r2SCAN run on stannite Cu2HgGeS4 (I-42m), B substituting for Hg, 1 in 4 finished: substitutional energy = 1.3 eV
LDA run on InSbSe4 (P2/m), S substituting for Se (next to 2 In, 1 Sb and 1 Se), 1 in 16 finished: substitutional energy = -0.1 eV
PBEsol run on tetragonal SnAg2MgTe4 (I-4, tetragonal), copper on the silver site (site 2 of 2), 1 out of 8 finished: substitutional energy = 0.2 eV
HSE06 run on half-Heusler RhScTe, iridium on the rhodium site, 1 out of 8 finished: substitutional energy = 0.7 eV
PBEsol run on hexagonal CoMnGe (P63/mmc, hexagonal), iridium on the cobalt site, 1 out of 12 finished: substitutional energy = 0.4 eV
r2SCAN run on tetragonal InMnTi2 (P4/mmm, tetragonal), thallium on the indium site, 1 out of 8 finished: substitutional energy = 0.7 eV
r2SCAN run on rhombohedral AgPd3Se6 (R3, rhombohedral), tellurium on the selenium site (site 1 of 2), 1 out of 24 finished: substitutional energy = 0.1 eV
optB88-vdW run on trigonal NbTa4CN4 (P3m1, trigonal), antimony on the niobium site, 1 out of 4 (remark: doubtful: it includes the strain energy of another functional's geometry) finished: substitutional energy = 5.7 eV
HSE06 run on InSn3 (I4/mmm), Ge substituting for In, 1 in 8 finished: substitutional energy = 0.5 eV
r2SCAN run on MnNi3 (P63/mmc), Co substituting for Mn, 1 in 6 finished: substitutional energy = 0.6 eV
r2SCAN+D3(BJ) run on trigonal ordered Hf0.75Ti0.25SeTe (P3m1, trigonal), bismuth on the selenium site (site 3 of 4), 1 out of 12 finished: substitutional energy = 3.0 eV
r2SCAN+SOC run on monoclinic Pd4La3Ge4 (C2/m, monoclinic), silicon on the germanium site (5-fold site), 1 out of 12 (remark: doubtful: it includes the strain energy of another functional's geometry) finished: substitutional energy = -0.2 eV
r2SCAN run on LaRuSi2 (P21/m), Au substituting for Ru, 1 in 8 finished: substitutional energy = 1.0 eV
optPBE-vdW run on tetragonal Co2CaSi2N (I4/mmm, tetragonal), boron on the nitrogen site, 1 out of 5 (remark: doubtful: it includes the strain energy of another functional's geometry) finished: substitutional energy = 3.1 eV
r2SCAN run on tetragonal Rh5Y2P2 (P4/mmm, tetragonal), selenium on the phosphorus site, 1 out of 8 finished: substitutional energy = 1.3 eV
r2SCAN run on trigonal Ga2PtMg6 (P31m, trigonal), indium on the magnesium site (13-fold site), 1 out of 36 finished: substitutional energy = 0.2 eV
PBEsol run on Sr2In3 (C2/m), Pb substituting for In (site 1 of 3), 1 in 18 finished: substitutional energy = -0.2 eV
SevenNet-l3i5 (machine-learned potential) run on hexagonal SnZr2 (P63/mmc, hexagonal), hafnium on the zirconium site (11-fold site), 1 out of 24 finished: substitutional energy = 0.2 eV
TM run on cubic In2Zn (Fm-3m, cubic), thallium on the indium site, 1 out of 16 (remark: doubtful: it includes the strain energy of another functional's geometry) finished: substitutional energy = 0.3 eV
MACE-MPA-0 (machine-learned potential) run on tetragonal Sn2GaPtBa (I4mm, tetragonal), europium on the barium site, 1 out of 5 finished: substitutional energy = 0.2 eV
PET-OMat-S (machine-learned potential) run on Cu3AsS4 (I-42m), Te substituting for As, 1 in 5 finished: substitutional energy = 1.0 eV
mBEEF run on Al2O3 (Pbcn), Au substituting for Al, 1 in 16 (remark: doubtful: it includes the strain energy of another functional's geometry) finished: substitutional energy = 10.4 eV
r2SCAN+rVV10 run on tetragonal Cr2V3 (I4/mmm, tetragonal), tungsten on the chromium site, 1 out of 10 finished: substitutional energy = 0.1 eV
TM run on TiNiAl5 (R3m), Zr substituting for Ti, 1 in 4 (remark: doubtful: it includes the strain energy of another functional's geometry) finished: substitutional energy = 0.3 eV
PET-OMAD-S+D3(BJ) (machine-learned potential) run on MgSn7O8 (I4mm), Al substituting for Sn (site 4 of 7), 1 in 14 finished: substitutional energy = -1.1 eV
PBEsol run on monoclinic ordered PbSn2S1.5Se1.5 (P2/m, monoclinic), indium on the tin site (site 1 of 2), 1 out of 8 finished: substitutional energy = 0.2 eV
LDA run on Ga2Al4N5As (Cm), C substituting for N (site 2 of 5), 1 in 10 (remark: doubtful: it includes the strain energy of another functional's geometry) finished: substitutional energy = 2.8 eV
MACE-MPA-0 (machine-learned potential) run on ε-FeSi (P213), Mo substituting for Si, 1 in 16 finished: substitutional energy = 1.9 eV
SevenNet-l3i5+D3(BJ) (machine-learned potential) run on cubic ordered K0.25Li0.75TaO3 (Im-3, cubic), sulfur on the oxygen site, 1 out of 24 finished: substitutional energy = 4.0 eV
PBEsol run on C40 CrSi2 (P6222), V substituting for Si, 1 in 18 finished: substitutional energy = 1.4 eV
LDA run on orthorhombic AgAsS (Pnma, orthorhombic), selenium on the arsenic site, 1 out of 8 (remark: doubtful: it includes the strain energy of another functional's geometry) finished: substitutional energy = 0.6 eV
BEEF-vdW run on tetragonal TaLaGe (P4/nmm, tetragonal), silicon on the germanium site, 1 out of 8 (remark: doubtful: it includes the strain energy of another functional's geometry) finished: substitutional energy = 0.0 eV